F-43m 3C-SiC with 1.56% Se occupancy of the C site (7.6×10²⁰ cm⁻³), periodic charge-neutral doping, pristine r2SCAN lattice constants, SOC not included / HSE06 on r2SCAN geometries (remark: not checked against measurements) / change in VBM energy due to doping, with the host atom cores as reference: -0.039 eV / spectral weight retained by the valence band edge: 99 % / projection of the VBM state onto Se: 1.1 % / ΔE<sub>CBM</sub> (doped minus undoped, host cores aligned): -0.162 eV / Bloch character retained by the conduction band edge: 98 % / proportion of the CBM wavefunction residing on Se: 1.7 %
2H-MoSe<sub>2</sub>:Sb (P63/mmc, [Sb] = 6.7×10²⁰ cm⁻³, 2.08% of Se sites), bulk layered compound, periodic impurities in the neutral charge state, lattice vectors from r2SCAN+rVV10 before doping, SOC off / HSE06 on r2SCAN+rVV10 geometries (remark: not checked against measurements) / change in VBM energy due to doping, with the host atom cores as reference: 0.108 eV / spectral weight retained by the valence band edge: 96 % / projection of the VBM state onto Sb: 3.6 % / ΔE<sub>CBM</sub> (doped minus undoped, host cores aligned): 0.019 eV / Bloch character retained by the conduction band edge: 99 % / proportion of the CBM wavefunction residing on Sb: 0.5 %
2H-MoTe<sub>2</sub>:Se (P63/mmc, [Se] = 5.4×10²⁰ cm⁻³, 2.08% of Te sites), bulk layered compound, periodic impurities in the neutral charge state, lattice vectors from r2SCAN+rVV10 before doping, SOC off / r2SCAN on r2SCAN+rVV10 geometries (remark: not checked against measurements) / change in VBM energy due to doping, with the host atom cores as reference: 0.007 eV / spectral weight retained by the valence band edge: 100 % / projection of the VBM state onto Se: 0.6 % / ΔE<sub>CBM</sub> (doped minus undoped, host cores aligned): 0.007 eV / Bloch character retained by the conduction band edge: 99 % / proportion of the CBM wavefunction residing on Se: 0.4 %
2H-WS<sub>2</sub>:I (P63/mmc, [I] = 7.7×10²⁰ cm⁻³, 2.08% of S sites), bulk layered compound, periodic impurities in the neutral charge state, lattice vectors from r2SCAN+rVV10 before doping, SOC off / LAK on r2SCAN+rVV10 geometries (remark: not checked against measurements; its carriers are neither clearly free nor bound) / change in VBM energy due to doping, with the host atom cores as reference: -0.020 eV / spectral weight retained by the valence band edge: 98 % / projection of the VBM state onto I: 0.2 % / exchange splitting of the valence band maximum (minority minus majority spin): 0.013 eV / ΔE<sub>CBM</sub> (doped minus undoped, host cores aligned): -0.098 eV / Bloch character retained by the conduction band edge: 91 %
heavily oxygen-doped 4H-SiC (P6_3mc) with 1.56% carbon-site substitution (7.6×10²⁰ cm⁻³), neutral dopants periodically arranged on quasi-cubic sites (4 Si neighbors, C<sub>s</sub> symmetry), undoped lattice constants from r2SCAN, SOC omitted / HSE06 on r2SCAN geometries (remark: not checked against measurements; another form is close in energy, and other methods may prefer it) / change in VBM energy due to doping, with the host atom cores as reference: -0.045 eV / spectral weight retained by the valence band edge: 94 % / projection of the VBM state onto O: 0.6 % / ΔE<sub>CBM</sub> (doped minus undoped, host cores aligned): 0.018 eV / Bloch character retained by the conduction band edge: 75 % / proportion of the CBM wavefunction residing on O: 0.2 %
2H-MoS<sub>2</sub>:F (P63/mmc, [F] = 7.7×10²⁰ cm⁻³, 2.08% of S sites), 3D bulk layered phase, charge-neutral ordered dopants, undoped r2SCAN+rVV10 cell, dopant site with only a mirror plane (m), no spin-orbit / r2SCAN on r2SCAN+rVV10 geometries (remark: not checked against measurements; another form is close in energy, and other methods may prefer it) / change in VBM energy due to doping, with the host atom cores as reference: -0.012 eV / spectral weight retained by the valence band edge: 97 % / projection of the VBM state onto F: 0.3 % / exchange splitting of the valence band maximum (minority minus majority spin): 0.016 eV / ΔE<sub>CBM</sub> (doped minus undoped, host cores aligned): -0.003 eV / Bloch character retained by the conduction band edge: 87 %
GaSb (F-43m) with Cd on 6.25% of the Ga sites (1.1×10²¹ cm⁻³), periodic array of neutral dopants, at the undoped r2SCAN+rVV10 lattice, no spin-orbit coupling / TASK on r2SCAN geometries (remark: not checked against measurements) / change in VBM energy due to doping, with the host atom cores as reference: 0.167 eV / spectral weight retained by the valence band edge: 95 % / projection of the VBM state onto Cd: 2.8 % / ΔE<sub>CBM</sub> (doped minus undoped, host cores aligned): 0.140 eV / Bloch character retained by the conduction band edge: 91 % / proportion of the CBM wavefunction residing on Cd: 0.8 %
As-doped β-Ga<sub>2</sub>O<sub>3</sub> (C2/m, 4.17% of Ga sites substituted, 1.6×10²¹ cm⁻³), uncharged dopants in a regular array, each next to 6 oxygen atoms, r2SCAN lattice as before doping, mirror-only site symmetry, SOC ignored / HSE06 on r2SCAN geometries (remark: not checked against measurements; another form is close in energy, and other methods may prefer it) / change in VBM energy due to doping, with the host atom cores as reference: -0.037 eV / spectral weight retained by the valence band edge: 94 % / projection of the VBM state onto As: 0.0 %